Calculated properties

* Tl5Se2Cl (space group No. 130): HSE06 theoretical minimum direct band gap 0.71 eV, theoretical Eg (with SOC) 0.56 eV, theoretical direct gap Eg,dir with spin-orbit coupling included 0.56 eV
* Y3LaSe6 (space group No. 11): HSE06 theoretical minimum direct band gap 1.42 eV, theoretical Eg (with SOC) 1.36 eV
* pentasodium aluminate (space group No. 59): HSE06 theoretical minimum direct band gap 4.07 eV, theoretical Eg (with SOC) 4.07 eV
* Na3Cr3SnS8 (space group R-3m): HSE06 theoretical minimum direct band gap 2.08 eV, theoretical Eg (with SOC) 2.08 eV
* CaAg2Se2 (space group P-3m1): HSE06 theoretical minimum direct band gap 1.49 eV, theoretical Eg (with SOC) 1.40 eV
* RuTi3O8 (space group No. 71): HSE06 theoretical minimum direct band gap 1.86 eV
* Sr2Zn2Sb3 (space group C2/m): HSE06 theoretical minimum direct band gap 0.43 eV, theoretical Eg (with SOC) 0.30 eV, theoretical direct gap Eg,dir with spin-orbit coupling included 0.37 eV
* C28H24CoN18 (space group No. 2): HSE06 theoretical minimum direct band gap 4.33 eV